Computed values

According to HSE06, Pt$_{2}$GaSbS$_{2}$ (P2$_{1}$, no. 4) has a ΔH$_{f}$ of -0.65 eV per atom.
According to HSEsol, CsHgScSeS$_{2}$ (Cmcm, no. 63) has a volume per atom of 27.2 Å3/atom.
According to r2SCAN, Be$_{2}$B$_{2}$O$_{5}$ (P2$_{1}$, no. 4) has a total magnetic moment per atom of 0.00 μ_B/atom.
According to Boltzmann equation in PET-MAD, on a structure that the potential relaxed and DFT didn't, La$_{2}$BiTh$_{2}$O$_{3}$NTe (P222$_{1}$, no. 17) (temperature: 300) has a MLIP-BTE fraction of phonon thermal conductivity arising from intermode tunneling at 300 K of 4.00 %, a four-phonon scattering fraction for heat-carrying phonons at 300 K (BTE, MLIP) of 8.0 %, a thermal-conductivity-weighted median phonon mean free path at 300 K from the BTE with a machine-learning interatomic potential of 40.3 nm, a κ$_{lat}$ (a axis, 300 K, MLIP-BTE) of 2.59 W/mK, a b-axis lattice thermal conductivity at 300 K (machine-learned interatomic potential, phonon BTE) of 8.38 W/mK and a c-axis phonon thermal conductivity κ$_{ph}$ at T = 300 K (Boltzmann transport equation, MLFF) of 8.53 W/mK.
According to r2SCAN+rVV10, V2O5 (P4) has a total magnetic moment per atom of 0.00 μ_B/atom.
At the r2SCAN+U level, vanadium dioxide fluoride (C2/m, no. 12) (remark: without LO-TO splitting) shows a maximum zone-center phonon frequency (no LO-TO splitting) of 1083 cm^-1.
According to HSE06, Ca2As2O7 (Imma) has a ΔH$_{f}$ of -2.02 eV per atom.
According to Boltzmann transport at a constant relaxation time (r2SCAN's bands fitted to HSE06's, with spin-orbit coupling), Ca$_{3}$PbTe$_{4}$ (Pmmm, no. 47) has a m*$_{cond}$ (p = 10²¹ cm⁻³, T = 600 K) of 0.48 m₀, a thermopower at 600 K for hole doping of 10²¹ cm⁻³ within the constant scattering time approximation of 76 μV K⁻¹, a best-to-worst-axis S²σ ratio at 600 K, at the electron concentration that maximises the best-axis S²σ of 182.2, a ratio of the maximum p-type power factor along the best axis to the worst-axis power factor at the same carrier concentration and 600 K of 15.9, a Fermi surface complexity factor at an electron concentration of 10²¹ cm⁻³ and 600 K of 2.2 and a p-type Fermi surface complexity factor N$_{v}$*K* (10²¹ cm⁻³, 600 K) of 4.5.
According to r2SCAN+rVV10, the (001) surface of Tm$_{5}$S$_{7}$ (C2/m, no. 12) has a specific surface energy of 0.73 J m-2.
According to r2SCAN+rVV10, the (10-14) surface of Ba$_{6}$Y$_{2}$CoTa$_{3}$O$_{18}$ (R-3, no. 148) (nonmagnetic calculation) has a VBM depth below vacuum of 3.86 eV.
At the G₀W₀@r2SCAN, before the exciton level, C$_{16}$H$_{20}$B$_{2}$N$_{2}$ (P-1, no. 2) shows a theoretical fundamental gap from G0W0 without electron–hole interaction of 3.63 eV.
At the Boltzmann equation in r2SCAN+rVV10 level, lithium aluminum diselenide (P-4m2, no. 115) (temperature: 300) shows an orientation-averaged phonon thermal conductivity at 300 K from r²SCAN Boltzmann transport calculations of 21.79 W/mK, a vdW-corrected r2SCAN phonon thermal conductivity κ$_{ph}$ in the direction of poorest heat conduction at 300 K of 9.30 W/mK, a ratio of maximum to minimum directional lattice thermal conductivity at 300 K from the Boltzmann transport equation with the r2SCAN functional of 3.00, a mean relative phonon linewidth at 300 K (BTE, r2SCAN) of 0.70 % and a coherence fraction κ$_{C}$/(κ$_{P}$ + κ$_{C}$) at 300 K from r2SCAN BTE calculations of 0.00 %.
According to r2SCAN, Sr$_{2}$LaAgHf$_{2}$Zr$_{2}$O$_{12}$ (P1, no. 1) has a B$_{0}$ of 166 GPa.
According to r2SCAN, LaPtTaO$_{6}$ (P312, no. 149) has a B$_{0}$ of 151 GPa.
According to r2SCAN, orthorhombic TiNiSi has a modulus of rigidity of 115 GPa and a Young's modulus of 286 GPa.
According to HSEsol, Al$_{3}$BC (Pnma, no. 62) has a theoretical bandgap energy of 0.97 eV.
At the r2SCAN level, the (120) surface of vanadium(II) oxide (Pmmn, no. 59) shows a specific surface energy of 2.05 J m-2.
According to r2SCAN, Mg$_{5}$ZnSb$_{4}$ (I2$_{1}$2$_{1}$2$_{1}$, no. 24) has a total magnetic moment per atom of 0.00 μ_B/atom.
At the r2SCAN+U level, Hf2V2O9 (Cmce) shows a modulus of rigidity of 54 GPa and a Young's modulus of 144 GPa.
According to r2SCAN, the (11-20) surface of Dy$_{3}$Er$_{3}$Pb$_{2}$B$_{2}$ (R-3m, no. 166) has a specific surface energy of 1.33 J m-2.
At the r2SCAN's bands fitted to HSE06's (with spin-orbit coupling) level, InBP$_{2}$ (I-42d, no. 122) (temperature: 300, bands: hse06, carriers: holes, doping: 19) shows an E$_{g}$ of the adopted band structure in HSE06 with spin-orbit interaction of 1.42 eV.
According to r2SCAN+rVV10, In$_{2}$SnSe$_{3}$ (P3m1, no. 156) has a modulus of rigidity of 13 GPa and a Young's modulus of 34 GPa.
At the r2SCAN level, La$_{8}$Ge$_{10}$Si$_{8}$O$_{13}$ (P-3m1, no. 164) shows a ΔH$_{f}$ of -2.01 eV per atom.
According to Boltzmann equation in PET-MAD, on a structure that the potential relaxed and DFT didn't, BeSnP$_{2}$ (I-42d, no. 122) (temperature: 300) has an average lattice thermal conductivity at 300 K from the Boltzmann transport equation with a machine-learned potential of 32.82 W/mK, a MLIP-BTE lattice thermal conductivity κ$_{L}$ in the best-conducting direction at 300 K of 33.88 W/mK, a lowest principal lattice thermal conductivity (LTC) at 300 K from a phonon BTE calculation with a machine learning potential (MLP) of 30.70 W/mK, an anisotropy factor κ$_{lat}$(max)/κ$_{lat}$(min) at T = 300 K from the BTE with MLIP force constants of 1.10, a mean lattice contribution to the thermal conductivity at 300 K with all elements monoisotopic (Boltzmann equation, machine-learnt potential) of 38.12 W/mK and a phonon ⟨Γ/ω⟩ at 300 K (MLIP, BTE) of 0.31 %.